| Crystal | Space group | System | Method | Result |
|---|---|---|---|---|
| CdZnSe₂ | R3m, #160 | +2% biaxial strain in (0001), no Poisson relaxation | LDA | energy relative to the unstrained cell 7.643 meV/atom; mean in-plane stress, positive in tension 2.588 GPa |
| NaCuO | I4/mmm | -3.6% biaxial strain in the (001) plane, other dimensions held | SevenNet-0 (machine-learned potential) | energy relative to the unstrained cell 17.39 meV/atom; mean in-plane stress, positive in tension -5.449 GPa |
| Sc3InN4 | C2/m | +1.6% biaxial strain in the (100) plane | SevenNet-l3i5+D3(BJ) (machine-learned potential) | energy relative to the unstrained cell 7.276 meV/atom; mean in-plane stress, positive in tension 6.128 GPa |
| AgCoO₂ | R-3m, #166 | under +4.5% shear between [0001] and [11-20] | PET-OMat-S+D3(BJ) (machine-learned potential) | energy relative to the unstrained cell 1.451 meV/atom; shear stress 1.164 GPa |
| InAlP₂ | P-4m2, #115 | +0.8% [001] uniaxial strain | PBEsol | energy relative to the unstrained cell 0.300 meV/atom; uniaxial stress, positive in tension 0.541 GPa |
| TaNbO₅ | Pm, #6 | (001) in-plane biaxial strain of +3% | PET-OMat-S (machine-learned potential) | energy relative to the unstrained cell 33.73 meV/atom; mean in-plane stress, positive in tension 12.09 GPa |
| Cu₄SnSiO₈ | P2/m, #10 | (001) in-plane biaxial strain of -1.5% | PET-OMat-S (machine-learned potential) | energy relative to the unstrained cell 3.841 meV/atom; mean in-plane stress, positive in tension -3.961 GPa |
| BaSrZr₂O₆ | P4/mmm, #123 | +1.5% biaxial strain in (001), no Poisson relaxation | PET-MAD-S 1.6 (machine-learned potential) | energy relative to the unstrained cell 7.659 meV/atom; mean in-plane stress, positive in tension 5.395 GPa |
| InGaAlP3 | P3m1 | -1% biaxial strain in the (0001) plane | GFN1-xTB (tight binding) | energy relative to the unstrained cell 2.120 meV/atom; mean in-plane stress, positive in tension -1.460 GPa |
| Co₄Pd₃Ni | Amm2, #38 | -3% biaxial strain in (001), no Poisson relaxation | PET-OMat-S (machine-learned potential) | energy relative to the unstrained cell 29.35 meV/atom; mean in-plane stress, positive in tension -12.30 GPa |
| SiO₂ | P6₂22, #180 | (10-10) in-plane biaxial strain of +2.4% | non-SCC DFTB (tight binding) | energy relative to the unstrained cell 10.04 meV/atom; mean in-plane stress, positive in tension 5.136 GPa |
| HfZrTi₂S₈ | P3m1, #156 | (0001) in-plane biaxial strain of +1.5% | PBE+D3(BJ) | energy relative to the unstrained cell 3.966 meV/atom; mean in-plane stress, positive in tension 2.395 GPa |
| HfZr₂TiO₈ | Cm, #8 | +0.75% [100] uniaxial strain | PBE | energy relative to the unstrained cell 0.228 meV/atom; uniaxial stress, positive in tension 0.798 GPa |
| PtNiAgCu₅ | Pmm2, #25 | -0.75% [001] uniaxial strain | EAM (force field) | energy relative to the unstrained cell 0.124 meV/atom; uniaxial stress, positive in tension -0.408 GPa |
| rock-salt ScN | Fm-3m, #225 | +2% [001] uniaxial strain | r2SCAN | energy relative to the unstrained cell 4.846 meV/atom; uniaxial stress, positive in tension 6.567 GPa |
| Be₂C | Fm-3m, #225 | (110) in-plane biaxial strain of +0.8% | LDA | energy relative to the unstrained cell 1.077 meV/atom; mean in-plane stress, positive in tension 4.514 GPa |